Ir₃Ni (space group Pmmm) by PET-OMat-S (machine-learned potential) -> G_Hill 158.0 GPa, VRH Young's modulus 403.7 GPa, νH 0.277, longitudinal acoustic velocity (polycrystalline average) 5.157 km/s, transverse sound velocity vt of the polycrystalline aggregate 2.863 km/s, elastic-constant Debye temperature TD 396.9 K
Cs₄Pd₂TeSe₃ (space group Pm) by HSE -> G_Hill 8.72 GPa, VRH Young's modulus 23.32 GPa, νH 0.337, longitudinal acoustic velocity (polycrystalline average) 2.580 km/s, transverse sound velocity vt of the polycrystalline aggregate 1.280 km/s, elastic-constant Debye temperature TD 131.2 K
Cu₂Ga₂Se₃Te (space group C2) by GGA-PBEsol -> G_Hill 29.45 GPa, VRH Young's modulus 76.99 GPa, νH 0.307
Ti₃NbFe₂ (space group P4/mmm) by MACE-MPA-0 (machine-learned potential) -> G_Hill 52.36 GPa, VRH Young's modulus 142.2 GPa, elastic modulus C11 257.1 GPa, elastic modulus C12 121.1 GPa, elastic modulus C13 135.5 GPa, elastic modulus C33 203.5 GPa
NaLiO₂ (space group Cm) by GGA-PBEsol -> G_Hill 30.23 GPa, VRH Young's modulus 77.93 GPa, νH 0.289, longitudinal acoustic velocity (polycrystalline average) 6.385 km/s, transverse sound velocity vt of the polycrystalline aggregate 3.480 km/s, elastic-constant Debye temperature TD 531.2 K
HfZrN₂ (space group Pmmn) by PET-OMat-S (machine-learned potential) -> G_Hill 132.9 GPa, VRH Young's modulus 337.3 GPa, νH 0.269, longitudinal acoustic velocity (polycrystalline average) 6.367 km/s, transverse sound velocity vt of the polycrystalline aggregate 3.578 km/s, elastic-constant Debye temperature TD 519.0 K
Sc₂ZrN₂ (space group R3̄m) by PET-OMat-S (machine-learned potential) -> G_Hill 47.87 GPa, VRH Young's modulus 127.4 GPa, elastic modulus C11 276.1 GPa, elastic modulus C12 72.29 GPa, elastic modulus C13 50.84 GPa, elastic modulus C33 235.7 GPa
Na₄Ag₂ICl₅ (space group C2/m) by MACE-MPA-0 (machine-learned potential) -> G_Hill 8.87 GPa, VRH Young's modulus 23.72 GPa, largest normal-mode wavenumber at the simulation cell's Brillouin-zone center 191.5 1/cm, ΔE_mix vs. Immm Na₂AgCl₃ and Immm Na₂AgI₃ 12.45 meV/atom, νH 0.338, longitudinal acoustic velocity (polycrystalline average) 3.246 km/s
Cd₄HgSeTe₄ (space group P1) by PET-MAD-S 1.6 (machine-learned potential) -> G_Hill 12.88 GPa, VRH Young's modulus 34.84 GPa, largest normal-mode wavenumber at the simulation cell's Brillouin-zone center 167.7 1/cm, ΔE_mix vs. I4̄ Cd₅SeTe₄ and I4̄ Hg₅SeTe₄ 2.414 meV/atom, νH 0.353, longitudinal acoustic velocity (polycrystalline average) 3.056 km/s
Ga2GeTe (space group I-42d) by PET-MAD-S 1.6 (machine-learned potential) -> G_Hill 29.47 GPa, VRH Young's modulus 74.91 GPa, elastic modulus C11 80.87 GPa, elastic modulus C12 40.47 GPa, elastic modulus C13 41.20 GPa, elastic modulus C33 82.86 GPa
Sr₃AlO (space group Pm3̄m) by MACE-MPA-0 (machine-learned potential) -> G_Hill 29.12 GPa, VRH Young's modulus 69.98 GPa, elastic modulus C11 65.58 GPa, elastic modulus C12 25.84 GPa, elastic modulus C44 37.62 GPa, νH 0.202
AgAuCuSn (space group P2₁/m) by PET-OMAD-S (machine-learned potential) -> G_Hill 18.15 GPa, VRH Young's modulus 51.34 GPa, νH 0.415, longitudinal acoustic velocity (polycrystalline average) 3.237 km/s, transverse sound velocity vt of the polycrystalline aggregate 1.236 km/s, elastic-constant Debye temperature TD 162.3 K
AgInSe₂O₈ (space group C2/m) by r²SCAN -> G_Hill 20.70 GPa, VRH Young's modulus 53.09 GPa, νH 0.282, longitudinal acoustic velocity (polycrystalline average) 3.763 km/s, transverse sound velocity vt of the polycrystalline aggregate 2.072 km/s, elastic-constant Debye temperature TD 281.3 K
BaMgAl₂ (space group C2/m) by PET-OMAD-S (machine-learned potential) -> G_Hill 19.67 GPa, VRH Young's modulus 49.06 GPa, νH 0.247, longitudinal acoustic velocity (polycrystalline average) 4.323 km/s, transverse sound velocity vt of the polycrystalline aggregate 2.506 km/s, elastic-constant Debye temperature TD 270.8 K
La₂Ni₄AsPN₂ (space group Amm2) by MACE-MPA-0 (machine-learned potential) -> G_Hill 54.58 GPa, VRH Young's modulus 142.0 GPa, largest normal-mode wavenumber at the simulation cell's Brillouin-zone center 434.4 1/cm, ΔE_mix vs. Cmcm LaNi₂AsN and Cmcm LaNi₂PN 1.755 meV/atom, νH 0.301, longitudinal acoustic velocity (polycrystalline average) 5.020 km/s
Ba₂Ca₂MnCoN₄ (space group Cm) by PET-OMat-S (machine-learned potential) -> G_Hill 25.19 GPa, VRH Young's modulus 65.28 GPa, largest normal-mode wavenumber at the simulation cell's Brillouin-zone center 677.5 1/cm, νH 0.295, longitudinal acoustic velocity (polycrystalline average) 4.447 km/s, transverse sound velocity vt of the polycrystalline aggregate 2.396 km/s
Li₂BaP₂ (space group Fmmm) by PET-OMAD-S (machine-learned potential) -> G_Hill 48.96 GPa, VRH Young's modulus 105.5 GPa, νH 0.077, longitudinal acoustic velocity (polycrystalline average) 5.397 km/s, transverse sound velocity vt of the polycrystalline aggregate 3.653 km/s, elastic-constant Debye temperature TD 442.4 K
Mn₄AlSnC₂ (space group P6̄m2) by SevenNet-0 (machine-learned potential) (remark: not the ground state) -> G_Hill 34.88 GPa, VRH Young's modulus 98.49 GPa, elastic modulus C11 293.5 GPa, elastic modulus C12 233.3 GPa, elastic modulus C13 137.4 GPa, elastic modulus C33 187.0 GPa
Sc₃Co₂Si₄ (space group C2/m) by MACE-MPA-0 (machine-learned potential) -> G_Hill 75.59 GPa, VRH Young's modulus 188.8 GPa, νH 0.249, longitudinal acoustic velocity (polycrystalline average) 7.164 km/s, transverse sound velocity vt of the polycrystalline aggregate 4.144 km/s, elastic-constant Debye temperature TD 551.6 K
In₃GaP₂Sb₂ (space group Amm2) by GGA-PBEsol -> G_Hill 26.76 GPa, VRH Young's modulus 68.99 GPa, largest normal-mode wavenumber at the simulation cell's Brillouin-zone center 300.8 1/cm, νH 0.289, empirical Vickers hardness estimate 4.041 GPa, longitudinal acoustic velocity (polycrystalline average) 4.136 km/s
Ta₄CoAl (space group P4/mcc) by EAM (force field) -> G_Hill 46.92 GPa, VRH Young's modulus 127.7 GPa, elastic modulus C11 222.2 GPa, elastic modulus C12 167.5 GPa, elastic modulus C13 114.9 GPa, elastic modulus C33 171.7 GPa
Zn₃CoTe₄O₁₂ (space group P1̄) by HSE -> G_Hill 45.98 GPa, VRH Young's modulus 115.0 GPa, maximum atom-resolved spin moment 2.699 μ_B, ΔE_mix vs. Pnma CoTeO₃ and Pnma ZnTeO₃ 0.104 meV/atom, νH 0.251, longitudinal acoustic velocity (polycrystalline average) 4.617 km/s
BaSbO₃ (space group R3̄) by SevenNet-0 (machine-learned potential) -> G_Hill 49.55 GPa, VRH Young's modulus 131.7 GPa, elastic modulus C11 192.0 GPa, elastic modulus C12 101.7 GPa, elastic modulus C13 93.69 GPa, elastic modulus C33 191.2 GPa
Cd₄ZnSTe₄ (space group R3m) by Stillinger-Weber (force field) -> G_Hill 22.47 GPa, VRH Young's modulus 58.32 GPa, elastic modulus C11 81.99 GPa, elastic modulus C12 33.66 GPa, elastic modulus C13 29.84 GPa, elastic modulus C33 81.44 GPa